Computed values

Task: estimate the rev-vdW-DF2//r²SCAN+rVV10 result for the reaction Ru(tmm)(CO)3 → RuC6H6O2* + CO* (Ru(tmm)(CO)3 = tricarbonyl(trimethylenemethane)ruthenium) at a full inhibitor layer of (dimethylamino)trimethylsilane (bound by SiMe3(NMe2) → SiC3H9* + C2H6N*; 1.1 per nm²), less one molecule per cell, on Mo(110), with half a layer of O in threefold hollows (2×1) (1.82 nm² cell) (remark: not checked against measurements; from a constrained structure, not a true saddle).
Answer: energy of the transition state with respect to the separated reactants -0.57 eV and shift of the transition-state energy by the inhibitor, inhibited less uninhibited surface, each at its best site -0.35 eV

Q: What does r²SCAN+rVV10 give for (cyclopentadienyl)tris(dimethylamido)hafnium adsorbed on a full inhibitor layer of (dimethylamino)dimethyl(octyl)silane (bound by SiMe2(nOct)(NMe2) + H* → SiC10H23* + C2H7N; 2.8 per nm²) on amorphous SiO$_{2}$ surface bearing 4.1 OH groups per nm² (simulation cell cross-section 1.45 nm²) (remark: not checked against measurements; one patch of a glass that a learned potential made; the slab has a lower form)?
A: The non-dissociative adsorption energy (negative if bound) is -1.07 eV.

Q: What does rev-vdW-DF2//r²SCAN+rVV10 give for the reaction O-H* + HfCl4 → O-HfCl3* + HCl at a full inhibitor layer of butyltrihydroxysilane (bound by Si(nBu)(OH)3 + OH* → SiC4H11O3* + H2O; 4.2 per nm²), less one molecule per cell, on amorphous HfO2 with 6.7 OH per nm² (1.19 nm² cell) (remark: not checked against measurements; from a constrained structure, not a true saddle; one patch of a glass that a learned potential made; the reference layer relaxed to a lower form)?
A: The energy of the transition state with respect to the separated reactants is -0.08 eV, the activation energy from the adsorbed state is 1.28 eV and the shift of the transition-state energy by the inhibitor, inhibited less uninhibited surface, each at its best site is 1.24 eV.

Q: What does rev-vdW-DF2//r²SCAN+rVV10 give for the reaction [CH3O]* + Ru(tmm)(CO)3 → [CH3O]Ru(tmm)(CO)2* + CO (Ru(tmm)(CO)3 = tricarbonyl(trimethylenemethane)ruthenium) at a full inhibitor layer of trimethoxy(phenyl)silane (bound by SiPh(OMe)3 → SiC8H11O2* + CH3O*; 1.1 per nm²) on clean (100) surface of TiN (simulation cell cross-section 1.78 nm²) (remark: not checked against measurements; from a constrained structure, not a true saddle)?
A: The energy of the transition state with respect to the separated reactants is 1.30 eV and the activation energy from the adsorbed state is 1.91 eV.

Q: What does rev-vdW-DF2//r²SCAN+rVV10 give for the reaction C7H18NSi* → CH2* + C6H16NSi* at a full inhibitor layer of (diethylamino)trimethylsilane (bound by SiMe3(NEt2) → SiC7H18N* + ½ H2; 2.0 per nm²) on bare W(110) (1.48 nm² cell) (remark: r2SCAN+rVV10 missed its lab check on layers' densities and losses)?
A: The activation energy E$_{a}$ is 0.06 eV.

Task: estimate the transition-state theory on rev-vdW-DF2//r²SCAN+rVV10 result for the reaction [C6H6N]* + ZnEt2 → Et* + [C6H6N]ZnEt (ZnEt2 = diethylzinc) at a full inhibitor layer of aniline (bound by aniline + OH* → C6H6N* + H2O; 4.5 per nm²) on amorphous Al$_{2}$O$_{3}$ surface bearing 7.2 OH groups per nm² (10 Pa gas pressure, 1.11 nm² cell) (remark: not checked against measurements; a higher saddle may lie on the way; one patch of a glass that a learned potential made; the slab has a lower form; with estimated vibrations).
Answer: log10(net TOF / s⁻¹) at 150 °C, without competing reactions -29.2, log10(net TOF / s⁻¹) at 250 °C, without competing reactions -23.8 and log10(net TOF / s⁻¹) at 350 °C, without competing reactions -20.2

Task: estimate the rev-vdW-DF2//r²SCAN+rVV10 result for the reaction RuO4 → RuO3* + O* at a full inhibitor layer of 1-octanethiol (bound by OctSH → C8H17S* + ½ H2; 6.1 per nm²), less one molecule per cell, on clean Cu(111) surface (simulation cell cross-section 1.48 nm²) (remark: not checked against measurements; an unconfirmed saddle; its electronic state is in doubt).
Answer: energy of the transition state with respect to the separated reactants -1.70 eV, activation energy from the adsorbed state 0.71 eV and shift of the transition-state energy by the inhibitor, inhibited less uninhibited surface, each at its best site 0.10 eV

Q: What does transition-state theory on r²SCAN+rVV10 give for the reaction [C8H17S]* + Hf(NMe2)4 → NMe2* + [C8H17S]Hf(NMe2)3 (Hf(NMe2)4 = tetrakis(dimethylamido)hafnium) at a full inhibitor layer of 1-octanethiol (bound by OctSH → C8H17S* + ½ H2; 5.7 per nm²) on clean Ru(0001) surface (10 Pa gas pressure, 1.57 nm² cell) (remark: not checked against measurements; an inhibitor lifts off the surface, over an unknown barrier; from a constrained structure, not a true saddle; the final products' energy is unknown; with estimated vibrations)?
A: The log10(net TOF / s⁻¹) at 150 °C, without competing reactions is -96.1, the log10(net TOF / s⁻¹) at 250 °C, without competing reactions is -79.0 and the log10(net TOF / s⁻¹) at 350 °C, without competing reactions is -67.4.